First-principles data

r2SCAN meta-GGA gives Ni on Ga's site in β-Ga2O3 (C2/m) (octahedral Ga site, charge +1) a displacement of Ni from the lattice site of 0.09 Å.